{"compound": "Rb2PH", "space_group": "Pnma", "method": "HSE06", "calculated least direct gap [eV]": 1.92, "calculated band gap with spin-orbit coupling [eV]": 1.90}
{"compound": "C4H5N3O4S", "space_group": "P2_1/c", "method": "r²SCAN+rVV10", "nearest neighbours (H–O) [Å]": 0.99, "nearest neighbours (H–N) [Å]": 1.02, "nearest neighbours (C–H) [Å]": 1.08, "nearest neighbours (C–O) [Å]": 1.21, "nearest neighbours (C–N) [Å]": 1.29, "nearest neighbours (C–S) [Å]": 1.73}
{"compound": "Hf2TaNbGe2", "space_group": "Immm", "method": "r2SCAN", "mean interband ε2 from 800 to 2500 nm": 30}
{"compound": "Sr2CuZn3", "space_group": "Fmmm", "method": "r2SCAN", "permittivity at 633 nm (ε1)": -13, "permittivity at 633 nm (ε2)": 7.3}
{"compound": "V6CrSi", "space_group": "Pm-3", "method": "r2SCAN", "mean spins within spheres (Cr) [μB]": 1.75}
{"compound": "Sc6GaS4", "space_group": "Cmcm", "method": "r2SCAN", "absorption of a small sphere in water (400 to 700 nm) [μm²/μm³]": 30, "absorption of a small sphere in water (700 to 1350 nm) [μm²/μm³]": 7.8}
{"compound": "TlBa2NpO6", "space_group": "C2/m", "method": "r2SCAN", "distance to the next conduction band [eV]": 0.73, "hole mass [m_e]": 2.4, "hole density of states mass [m_e]": 4.1, "effective density of valence states at 300 K [per cm³]": 2.1e+20, "distance to the next valence band [eV]": 0.77}
{"compound": "NiSi", "space_group": "C2/m", "method": "r2SCAN", "states at the Fermi level per eV per atom of its element (Ni 3d)": 0.29, "states at the Fermi level per eV per atom of its element (Si 3p)": 0.19}
{"compound": "SrCu4BiP2", "space_group": "P4/mmm", "method": "r2SCAN", "quadrupole coupling size (Cu) [MHz]": 22.5, "highest NQR line (Cu) [MHz]": 11.2, "field gradient Vzz (Bi) [×10²¹ V/m²]": -24.4, "field gradient's asymmetry (Bi)": 0.00, "quadrupole coupling size (Bi) [MHz]": 249, "highest NQR line (Bi) [MHz]": 41.4}
{"compound": "AcAlI", "space_group": "P-3m1", "method": "HSE06", "calculated band gap [eV]": 0.00}
{"compound": "Sc5MgCo4", "space_group": "P4/mmm", "method": "r2SCAN", "mean interband ε2 from 800 to 2500 nm": 23}
{"compound": "YZn", "space_group": "Pnma", "method": "r2SCAN", "magnetisation [T]": 0.096, "spin polarisation at Fermi level [%]": 6}
{"compound": "MgIrCuAl", "space_group": "F-43m", "method": "r2SCAN", "wavelength (dip in reflectance) [nm]": 420, "reflectance (dip in reflectance) [%]": 41}
{"compound": "Ti2AsSe6", "space_group": "C2/m", "method": "r²SCAN+rVV10", "interband ε2 (3 eV)": 7.0, "interband ε2 (5 eV)": 11}
{"compound": "Al6Ge5", "space_group": "R-3c", "method": "r2SCAN", "calculated least direct gap [eV]": 0.96}
{"compound": "MgRhIrSi", "space_group": "F-43m", "method": "r2SCAN", "mean Bader basin volume (Mg) [Å³]": 4.5, "mean Bader basin volume (Rh) [Å³]": 17.1, "mean Bader basin volume (Ir) [Å³]": 20.7, "mean Bader basin volume (Si) [Å³]": 10.8}